{"compound": "clean W(110)", "system": "reaction Hf(NMe2)4 → C8H23HfN4* + H* (by C-H scission; Hf(NMe2)4 = tetrakis(dimethylamido)hafnium) at a full inhibitor layer of ethanethiol (bound by EtSH → C2H5S* + ½ H2; 6.1 per nm²), 1.48 nm² cell, gas at 10 Pa", "method": "transition-state theory on rev-vdW-DF2//r²SCAN+rVV10", "remark": "not checked against measurements; other bonds change too; the inhibitors move aside, over an unknown barrier; with estimated vibrations", "log kb (base 10, backward reaction, s⁻¹) at 250 °C": 8.9}
{"compound": "bare Ru(0001)", "system": "reaction Hf(MeCp)2Me(OMe) → C14H19HfO* + H* (by C-H scission; Hf(MeCp)2Me(OMe) = methoxo(methyl)bis(methylcyclopentadienyl)hafnium) at a full inhibitor layer of acetic acid (bound by AcOH → C2H3O2* + ½ H2; 7.6 per nm²), less one molecule per cell,, 1.57 nm² cell, gas at 10 Pa", "method": "transition-state theory on r²SCAN+rVV10", "remark": "not checked against measurements; a product has no bond to the surface, and might desorb; with estimated vibrations", "log kb (base 10, backward reaction, s⁻¹) at 250 °C": 4.3}
{"compound": "a-Al₂O₃ with a surface OH coverage of 7.2 per nm²", "system": "reaction [C4H9O3P]H* + Hf(NMe2)4 → [C4H9O3P]Hf(NMe2)3* + HNMe2 (Hf(NMe2)4 = tetrakis(dimethylamido)hafnium) at a full inhibitor layer of butylphosphonic acid (bound by BuPO3H2 + OH* → PC4H10O3* + H2O; 5.4 per nm²), 1.11 nm² cell, gas at 10 Pa", "method": "transition-state theory on rev-vdW-DF2//r²SCAN+rVV10", "remark": "not checked against measurements; a chelated product may be lower; a product has no bond to the surface, and might desorb; from a constrained structure, not a true saddle; one patch of a glass that a learned potential made; other bonds change too; the reference layer relaxed to a lower form; the slab has a lower form; the top may be a constrained point on the way into the layer; with estimated vibrations", "log kb (base 10, backward reaction, s⁻¹) at 250 °C": 0.2}
{"compound": "a-SiO₂ with a surface OH coverage of 4.1 per nm²", "system": "reaction [C2F3O2]* + Hf(NMe2)4 → NMe2* + [C2F3O2]Hf(NMe2)3 (Hf(NMe2)4 = tetrakis(dimethylamido)hafnium) at a full inhibitor layer of CF3COOH (bound by CF3COOH + OH* → C2O2F3* + H2O; 3.4 per nm²), 1.45 nm² cell, gas at 10 Pa", "method": "transition-state theory on r²SCAN+rVV10", "remark": "not checked against measurements; a higher saddle may lie on the way; from a constrained structure, not a true saddle; one patch of a glass that a learned potential made; the by-product is still bonded; the slab has a lower form; with estimated vibrations", "log kb (base 10, backward reaction, s⁻¹) at 250 °C": 7.4}